DFT results

At the HSE06 (partly with r2SCAN force constants) + T-matrix and Boltzmann transport level, C at an interstitial site in zincblende boron phosphide (charge state 0, 1×10²⁰ defects per cm³) (remark: the same calculation in r2SCAN missed its lab check; from a small supercell, whose images affect the defect strongly) shows a phonon thermal conductivity at 300 K including only the defect's force-constant perturbation and not its mass of 140 W/m-K. According to HISS, a single O vacancy in the near-interface region of an amorphous SiO2/(-201)-oriented β-Ga2O3 structure (z = 1.3 Å into a-SiO2 (z = 0 at interface 2), bonding neighbors: 2 Si) (remark: one site in one model; a metastable level in HSE06; the same calculation in HSE06 missed its lab check) has a charge transition level (CTL) +2/+1 with the β-Ga2O3 VBM set to zero of 4.41 eV and a charge transition level (CTL) +1/0 with the β-Ga2O3 VBM set to zero of 3.74 eV. At the rev-vdW-DF2 level, IrO(chd) adsorbed on Ir(100) (chd: 1,3-cyclohexadiene) shows a d_min(Ir_ads-Ir_surf) of 2.52 angstrom, a minimum adsorbate–surface C–Ir distance of 2.16 angstrom, a minimum adsorbate–surface O–Ir distance of 1.97 angstrom, a max. Ir-C bond length (adsorbate) of 2.17 angstrom, a largest C-C bond length inside the adsorbate of 1.53 angstrom and a r(Ir–O) within the adsorbate of 1.88 angstrom. At the LAK on r2SCAN geometries level, a Zn atom (bonded to 4 O at 1.96 to 2.07 Å) in non-crystalline In-Zn oxide of metal composition In:Zn = 1:5 (quenched sample no. 5, free of defects) (remark: such values missed their lab check; a learned potential made the glass) shows a C_Q (e²qQ/h) of ⁶⁷Zn of 16.8 MHz. At the hybrid DFT (HSE06) level, Zn on Al's site next to interstitial H in alpha-Al2O3 in R-3c (charge +1, spin 1/2, about C1 symmetry, nucleus: O with 4 Al at 1.88 to 2.04 Å, 2.45 Å from the atom with the most spin) shows a p contribution to the site's PAW-sphere spin magnetisation of 0.146 electrons. According to HSE06 on r2SCAN geometries, a Ga atom (bonded to 5 O; 3.61 Å from the defect) at an O vacancy (charge 0; the missing O was bonded to 3 Ga; nearest metals Ga at 1.4 Å, Ga at 1.5 Å, Ga at 2.8 Å, Ga at 3.4 Å and Ga at 3.6 Å) in non-crystalline Ga-Zn oxide of metal composition Ga:Zn = 2:1 (remark: such values missed their lab check; a learned potential made the glass; includes a lasting rearrangement of the glass) has a C_Q (e²qQ/h) of ⁷¹Ga of -16.0 MHz. At the r2SCAN molecular dynamics level, the recoil ejection of HCl from the surface of rearranged form of amorphous SiO2 with OH, then modified (added HCl: 0.7 per nm²) (kick along the outward normal to the group HCl as a whole, which has no covalent bonds to the surface and whose Cl lies 0.22 Å below the highest atom, 1.45 nm² cell at 0 K, one trajectory after a recoil of 0.5007 eV) (remark: a learned potential made the glass) shows a magnetization integrated over the atomic spheres of the HCl at 31.3 fs of 0.00 Bohr magnetons, a magnetization integrated over the atomic spheres of the HCl at 64.3 fs of 0.00 Bohr magnetons, a magnetization integrated over the atomic spheres of the HCl at 100.3 fs of 0.00 Bohr magnetons, a magnetization integrated over the atomic spheres of the HCl at 142.3 fs of 0.00 Bohr magnetons and a magnetization integrated over the atomic spheres of the HCl at 191.8 fs of 0.00 Bohr magnetons. At the hybrid DFT (HSE06) level, a complex of Be incorporated on the Ga sublattice and a N vacancy in gallium nitride (charge +1, spin 1/2, about C3v symmetry, nucleus: Ga with 3 N at 1.90 to 1.91 Å, with the most spin, mean of 3 alike) (remark: this charge is never the stable one; the isotropic part lacks core polarization) shows a principal value of A(⁶⁹Ga) closest to zero of 122 MHz, a gallium-69 hyperfine parameter along the principal axis of second-strongest coupling of 123 MHz and a largest-magnitude principal value of the ⁶⁹Ga hyperfine tensor of 228 MHz. At the LAK on r2SCAN geometries level, an O atom (bonded to 3 Ga; 3.66 Å from the defect) at an O vacancy holding two H (charge +2; as one H on metal and a hydroxyl; the missing O was bonded to 3 Ga and 1 Zn; nearest metals Ga at 1.8 Å, Ga at 2.0 Å, Ga at 2.4 Å, Zn at 2.7 Å and Ga at 3.5 Å) in amorphous In-Ga-Zn oxide (In:Ga:Zn = 1:4:1) (remark: such values missed their lab check; a learned potential made the glass) shows a ¹⁷O NMR quadrupolar coupling parameter C_Q of 4.45 MHz. According to HSE06//r2SCAN+rVV10, restructured clean β-Si3N4(0001) after a surface hydrogen uptake of 4.0 atoms nm⁻² (1.50 nm² surface cell) has a highest occupied energy level in the top half of the slab with respect to vacuum of -6.07 eV and a conduction band minimum of the slab's upper half relative to vacuum of -1.42 eV. According to DFT (r2SCAN), Si on Ge's site next to Si on Ge's site in alpha-quartz GeO2 in P3121 (charge 0, C1 symmetry, local vibrational mode: the 13th highest of 16, in a phonon gap) (remark: its lab check passed, but had no case like this) has a harmonic vibrational wavenumber of 404 cm⁻¹ and an ω_harm (both defect Si atoms as ³⁰Si instead of ²⁸Si) of 402 cm⁻¹. At the RPBE//r2SCAN+rVV10 level, the etch step *TiCl3 + HCl(g) → *TiCl3-Cl + H (on 1 Cl) (HCl splitting its H-Cl bond; once the site has reacted with 3 HCl) on bare anatase TiO2(001) (1.28 nm² cell) (remark: not checked against measurements; other bonds change too; the product isn't quite the equation's; the surface is metastable, as it has a lower form) shows a reaction energy relative to the separated reactants of -0.40 eV.